Calculated properties

reduced-density amorphous InGaZnO4 (ρ = 5.53 g cm⁻³), In atom (with a share of the trapped electrons; neighbours O at 2.19, 2.20 and 2.22 Å; nearest metal In at 2.98 Å; 2.71 Å from the defect) at interstitial H (charge -1; as a hydroxyl; nearest metals Zn at 2.5 Å, Ga at 2.6 Å, In at 2.7 Å, Zn at 2.8 Å and Ga at 3.0 Å) by HSE06 ΔSCF on r2SCAN geometries (remark: not checked against measurements; a learned potential made the glass; the structure isn't a minimum in HSE06; metals trap two of the electrons, and in HSE06 such forms are almost never as stable as charge +1; includes a lasting rearrangement of the glass; without the cell's charged background, about 0.2 eV higher per unit of positive charge) → XPS chemical shift ΔE_b of the In 3d level relative to its mean in the defect-free film 0.36 eV